Simulation summary

| Crystal | Symmetry | System | Theory | Remark | Result |
|---|---|---|---|---|---|
| trigonal AgScS2 | P-3m1 | scandium vacancy (VSc) | r2SCAN with HSE06 band edges | - | zero-phonon line energy E_ZPL for capture of an electron by the defect with charge +1 1.18 eV; Franck–Condon relaxation energy on electron trapping by the +1 charge state 1.51 eV |
| hexagonal BaSrMn2O6(10-12) | P63/mmc | terminated by half a layer of O over Mn | r2SCAN+U | - | magnetization integrated within the sphere around each topmost Mn atom 2.28 μ_B |
| rhombohedral NiSb3(PO4)6(0001) | R3 | terminated by Sb over 3 O, from the bulk band edges | r2SCAN+U | - | electron affinity (EA) 6.72 eV |
| AlB2-type holmium diboride(10-10) | - | terminated by half a layer of Ho over B | r2SCAN meta-GGA | - | direction-averaged surface stress (tensile positive) 1.8 N/m |
| La2C2Cl | C2/c | - | r2SCAN meta-GGA | - | theoretical VBM–CBM gap 0.00 eV |
| L10 iron palladium(101) | P4/mmm | terminated by FePd over FePd | r2SCAN meta-GGA | - | magnetization integrated within the sphere around each topmost Pd atom 0.31 μ_B; magnetization integrated within the sphere around each topmost Fe atom 3.26 μ_B |
| hexagonal Hf2N2Se | P63/mmc | sulfur dopant on a nitrogen site (SN) | r2SCAN with HSE06 band edges | - | donor level (0/+1) above Ev 1.46 eV; donor level (0/+1) below Ec 0.01 eV |
| hexagonal Zr3Ti3SiAs2(10-10) | P-62m | terminated by Zr over As | r2SCAN meta-GGA | - | direction-averaged surface stress (tensile positive) 0.8 N/m |
| monoclinic arsenic triselenide (As2Se3) | C2/m | (001) face, terminated by As over Se | r2SCAN+rVV10 | - | depth of empty surface states below the conduction band minimum 0.13 eV; direction-averaged surface stress (tensile positive) 0.2 N/m |
| BaIrGa | P4/nmm | - | r2SCAN+rVV10 | - | heat of formation -0.53 eV per atom |
| trigonal Rb2TbYO4 | P-3m1 | oxygen vacancy (VO), Wyckoff position 2d (1/3, 2/3, 0.59), most favorable growth conditions for the defect | r2SCAN with HSE06 band edges | further charges may be stable | formation energy with the Fermi level at midgap 1.24 eV |
| monoclinic Cu2GaAlSe2S2 | C2 | nitrogen dopant on a selenium site (NSe), under the most favorable growth conditions for the defect | r2SCAN with HSE06 band edges | further charges may be stable | defect formation energy of the 0 charge state for EF at the valence band edge 2.38 eV; defect formation energy of the -1 charge state for EF at the valence band edge 2.84 eV |